CsAsSeS5 (space group P21/m); r2SCAN+rVV10; volumetric mass density 3.22 g/cm³; energy above the convex hull of competing phases 36 meV per atom; crystal binding energy relative to isolated atoms 3.12 eV/atom
ScTi$_4$N$_4$ (space group I4/m), H interstitial defect (H$_{\mathrm{i}}$); r2SCAN; difference in total cell magnetic moment (with minus without one interstitial H atom) 0.00 Bohr magnetons